Calculated properties

DFT-HSE06 run on diamond-cubic Ge (space group Fd-3m), Mo on Ge's site, in its lowest form at each charge (remark: the spin is unsure; a charge isn't stable at this strain) finished: ε(0/-1) − E_VBM at ΔV/V = +1.5% (hydrostatic) = 0.722 eV, Ev-referenced 0/-1 charge-state transition energy at +2% biaxial strain in the (001) plane, most favourable orientation = 0.523 eV, (0/-1) charge transition level above the VBM at -1% strain under uniaxial stress along [110], most favorable defect orientation = 0.640 eV, (0/-1) charge transition level above the VBM at +1% strain under uniaxial stress along [110], most favorable defect orientation = 0.672 eV
rev-vdW-DF2//r2SCAN+rVV10 run on GaN(10-10) with one OH on each top Ga and one H on each top N, after adsorption of 6.1 HCl per nm², removal of one surface atom as GaCl3(g), lateral cell area of 0.99 nm² (remark: not checked against measurements; a rebuilt layer, which a real surface needn't reach; an upper bound) finished: E_removal (easiest site found, any ligands from the surface) = 1.59 eV
r2SCAN on HSE06 geometries run on baddeleyite (ZrO2), defect pair of Zr-site Al and Zr-site Ta, charge +1, spin 1/2, about C1 symmetry, nucleus: O with 1 Al at 1.85 Å and 2 Zr at 2.05 to 2.17 Å, 2.67 Å from the atom with the most spin (remark: a lower, rearranged state exists; in a test radical the isotropic part was over 25% off the all-electron value) finished: isotropic ¹⁷O hyperfine constant A_iso = -10.6 MHz, ¹⁷O anisotropic HFCC A_aniso (A∥ = A_iso + 2A_aniso) = -9.79 MHz
r2SCAN on HSE06 geometries run on HfZrO4 (space group Pc), C on O's site next to Y on Zr's site, polar orthorhombic phase, Hf and Zr in alternate (001) planes, charge +2, spin 1/2, on the O site with 2 Hf and 2 Zr at a mean 2.19 Å, about C1 symmetry, nucleus: Y with 7 O at 2.11 to 2.82 Å, part of the defect, 3.3 Å from the atom with the most spin finished: integrated spin magnetization in the atom's Voronoi volume = -0.002 electrons
DFT-PBEsol run on Co(223) slab (space group Fm-3m), stepped surface with (111) terraces, unreconstructed (remark: not checked against measurements) finished: vacuum work function = 4.8 eV; vs experiment: Co (fcc, Fm-3m): work function 5 eV
r2SCAN+rVV10//rev-vdW-DF2 run on reaction AlH2(acac)* → AlH(acac)* + H* on Al/Cu-terminated η2-CuAl(001) (axes b < c < a), acac: acetylacetonate (remark: the same calculation in rev-vdW-DF2 missed its lab check) finished: activation energy from the adsorbed reactant = 0.67 eV, energy of the activated complex relative to the reactant in the gas phase = -2.23 eV
LC-ωPBE-D3(BJ)/SMD//B3LYP-D4 run on aqueous H2O2–NH3 oxidation of the Ge–H bond of GeH(SiH3)2–H as a molecular model of SiGe, one-step oxidation mechanism, with 3 additional explicit waters, etchant as a preformed complex at 1 M (remark: this method missed its lab check; B3LYP-D4 and ωB97M-V disagree, so the saddle may be misplaced; ωB97M-V's barriers for Ge and SiGe are far above those from measured etch rates) finished: Δ‡G at 25 °C (greatest increase from the reactants or any preceding local minimum) = 173.5 kJ/mol, log10(k_Eyring/s⁻¹) per bond at 25 °C with 1 mol/L pre-associated etchant = -17.6
DFT-r2SCAN run on a-In-Zn-O (cation ratio In:Zn = 1:2), Zn atom (bonded to 4 O; 3.03 Å from the defect) at interstitial H (charge -1; as a hydroxyl; nearest metals Zn at 2.4 Å, In at 2.5 Å, Zn at 2.6 Å, In at 2.7 Å and Zn at 2.7 Å) (remark: not checked against measurements; a learned potential made the glass; it may ionize in a larger cell; metals trap two of the electrons, and in HSE06 such forms are almost never as stable as charge +1; without the cell's charged background, about 0.2 eV higher per unit of positive charge; with the core hole its sign may differ) finished: initial-state zinc 1s core-electron binding energy minus its mean value in the film without defects = 0.12 eV, initial-state Zn 1s core-level binding energy shift relative to the same atom in the defect-free structure = 0.06 eV
rev-vdW-DF2 run on clean Ru(0001), band of the bend of CH bonded to two C and two Ru (mixed with the bend of CH bonded to two C and Ru; C-C stretch of CH bonded to two C and Ru; the 2nd highest in wavenumber of 3 such; one mode per cell) at the reacting site after the step RuCp2 → C10H9Ru* + H* (RuCp2 dissociates at a C-H bond of a ring), lateral cell size 1.0 nm² (remark: not checked against measurements; the product may have lower forms) finished: out-of-plane IR intensity per cell = 0.0 km/mol
RPBE//rev-vdW-DF2 run on bond-breaking step HCOOH* → CHOH* + oxygen adatom on molybdenum (110) with a preadsorbed CH2CHCH2 density of 2.7 nm⁻², simulation cell of 1.12 nm² in the surface plane (remark: not checked against measurements; an adsorbed state may be short-lived) finished: ΔrE for separately adsorbed species = -1.24 eV
r2SCAN-D4//ωB97X-D3(BJ) run on the gas-phase reaction HfCp2Cl2 + cyclo[CH2SiH2CH2SiH2] → Hf(CH2SiH2CH2SiH2(cyclo[CHCHCHCHCH]))CpCl2, second reactant: a molecular model of a carbosilane ring of two Si; surface modeled: a low-k organosilicate (remark: not checked against measurements) finished: enthalpy change from reactants to products at 298 K = 38.6 kJ/mol
r2SCAN ΔSCF on r2SCAN+rVV10 geometries run on fluorinated α-Al2O3(0001), with 15.3 bridging F per nm², C atom (in CH2; bonded to 2 H, and to F and Al of the surface) of reacted CH2 (turned into CH2F (with F from the slab, on Al)), coverage 0.73 per nm² (remark: its lab check passed, but had no case like this; other products may be lower) finished: binding energy Eb of the carbon 1s level with respect to the vacuum level of the surface without adsorbates (calibrated to one measured line) = 291.79 eV
rev-vdW-DF2 run on a-InGaZnO4 surface at a coverage of 6.9 OH/nm², band of the O-H stretch of weakly hydrogen-bonded OH bonded to Ga (one mode per cell) at the reacting site before the step O-H* + SiMe3(NMe2) → O-SiMe3* + HNMe2, lateral cell size 1.2 nm² (remark: not checked against measurements; one small patch, and a learned potential made the glass) finished: out-of-plane IR intensity per cell = 5.6 km/mol
rev-vdW-DF2 run on CO2* → CO* + O* on Ir(211) precovered with 9.1 × 10¹⁴ CO cm⁻², simulation cell of 1.09 nm² in the surface plane finished: stretched C-O bond length in the TS geometry (bond breaking) = 1.74 Å, magnitude of the imaginary frequency at the transition state in the rigid-slab approximation = 374 cm-1, net Bader charge of the adsorbate at the transition state = -0.77 e, ZPVE correction to the forward barrier height = -0.06 eV
r2SCAN with HSE06 band edges run on GaAl7N8 (space group Cm), Al-site Sr, ordered alloy, 2a site coordinated by 4 N at an average distance of 1.90 Å, under the growth conditions most favorable for this defect, Δμ_Sr = -1.28 eV and Δμ_Al = -2.23 eV relative to the elemental phases (remark: not converged with the cell's size; not checked against measurements) finished: formation energy in the -1 charge state with the Fermi level at the valence band maximum = 6.57 eV, energy of defect formation with the Fermi level at the gap centre = 3.95 eV
r2SCAN+rVV10 run on polar orthorhombic (Pca21) ZrO2 with La on 6.25% of the cation sites and Ta on 6.25% of the cation sites, clamped to the polar phase's (001) plane at -2% biaxial strain, in its own lowest orientation, one quasi-random Zr28La2Ta2O64 cell finished: CN_eff(La) = 6.8, mean bond length at La sites = 2.370 Å, CN_eff(Zr) = 6.7, mean bond length at Zr sites = 2.145 Å, CN_eff(Ta) = 6.4, mean bond length at Ta sites = 2.042 Å